{"compound": "AgZn₃Ca₈", "space_group": "P422", "method": "HSE06", "average DOS within approximately ±0.4 eV of the Fermi level [states/eV per atom]": 0.650}
{"compound": "IrLa₂", "space_group": "Pnnm", "method": "HSE06", "remark": "doubtful", "average DOS within approximately ±0.4 eV of the Fermi level [states/eV per atom]": 0.656}